[PBEsol] orthorhombic Zr3Ni4Ge4 [Immm, no. 71]: volume = 14.7 Å³ per atom
[PBEsol] Ti2GeSiO8 [I-4]: volume = 9.1 Å³ per atom